Crystal & Symmetry & System & Functional & Result \\
\hline
Co$_{2}$AgCu$_{4}$ & R3m & - & r²SCAN & unit cell dimension a 2.576 Å; unit-cell parameter c 44.90 Å \\
InBP2 & R3m & Ga substituting for In (site 2 of 2), 1 in 8 & r²SCAN & unit cell dimension a 3.657 Å; unit-cell parameter c 37.22 Å; ⟨d$_{NN}$⟩ (dopant site, 4-fold coordination) 2.319 Å; lattice volume change on a per-atom basis -1.685 % \\